Within r2SCAN, the (001) surface plane of NaMnC [P4/nmm] is found to have an electron work function of 2.61 eV.

Li₂BaTe₂ [P-3m1] was studied in r²SCAN+rVV10, where its net magnetization equals 0.00 μB/atom.

Within HSE06, Ca₄RuO₆ [R-3c] is found to have a HSE06-calculated average altermagnetic (AM) splitting of opposite-spin bands of 0.001 eV.

Within r2SCAN, the (113) surface plane of Ti₂MoCo₄Al [P4/mmm] is found to have a surface energy of 2.65 J/m2.

ordered K₀.₇₅Li₀.₂₅Ge [Pnma] was studied in HSE06, where its theoretical minimum direct energy gap equals 1.71 eV and its theoretical band gap including spin-orbit coupling equals 1.71 eV.

Within r2SCAN, LaCu₅Si [P-1] is found to have a theoretical density of 7.30 g/cm3, a formation energy with respect to competing phases of 26 meV atom⁻¹, an E_coh of 4.28 eV per atom and a D(E_F) of 0.32 per eV per atom.

Within r2SCAN, SrIn2Ge6As2 [P-3m1] is found to have a bulk modulus B of 60 GPa.

Within r2SCAN, Y₂ZnGeO₆ [Ibca] is found to have an average volume per atom of 12.3 Å3/atom.

Within r2SCAN, Ag2TiWO6 [Imma] (no spin) is found to have a theoretical density of 6.81 g/cm3 and an E_coh of 5.44 eV per atom.

discandium trisulfide [R-3c] was studied in r²SCAN+rVV10, where its net magnetization equals 0.00 μB/atom.

Co₂ZnAl [Fm-3m] was studied in PBEsol, where its net magnetization equals 0.00 μB/atom.

Sn₂WO₄ [Pnc2] was studied in r²SCAN+rVV10, where its net magnetization equals 0.00 μB/atom.

LiSc₂S₃ [P-3m1] was studied in r2SCAN, where its average volume per atom equals 17.8 Å3/atom.

Cs₃Ag₂AuBi₂ [C2/m] was studied in HSEsol, where its theoretical minimum direct energy gap equals 1.72 eV, its theoretical band gap including spin-orbit coupling equals 1.29 eV, its theoretical density equals 6.85 g/cm3 and its formation energy with respect to competing phases equals 3 meV atom⁻¹.

PdTiO₂ [Pmma] was studied in r²SCAN+U, where its E_f equals -2.37 eV per atom.

Within r²SCAN+U, FeV(BO₃)₂ [P312] is found to have a theoretical electronic band gap of 1.40 eV.

Within r2SCAN, Ba₃Nb₂O₇ [I4/mmm] is found to have a theoretical density of 6.50 g/cm3, an E_coh of 6.31 eV per atom and a D(E_F) of 0.23 per eV per atom.

In₇Te [Fm-3m] was studied in r2SCAN, where its E_f equals -0.02 eV per atom.

Within r2SCAN, MoNi₄P [P4/nmm] (remark: the magnetic order is undecided) is found to have a net magnetization of 0.19 μB/atom.

Nd₂CuTiO₆ [P-1] was studied in r2SCAN, where its theoretical density equals 6.83 g/cm3.

LaW₂N₃ [P2/m] was studied in r2SCAN, where its theoretical density equals 10.92 g/cm3, its formation energy with respect to competing phases equals 251 meV atom⁻¹, its E_coh equals 6.47 eV per atom and its D(E_F) equals 0.23 per eV per atom.

Li₂CuFeRh₄O₉ [Cm] was studied in r²SCAN+U, where its shear modulus μ equals 44 GPa and its modulus of elasticity in tension equals 120 GPa.

Within r2SCAN, TiNbFe₄Sn₂ [P4/mmm] is found to have a largest atom-resolved magnetic moment of 2.15 Bohr magnetons, a J_s of 0.00 T and a magnitude of the spin polarisation P at the Fermi energy of 0.00 %.

Within r2SCAN, VPd₆Ag [Fm-3m] is found to have a shear modulus μ of 52 GPa and a modulus of elasticity in tension of 142 GPa.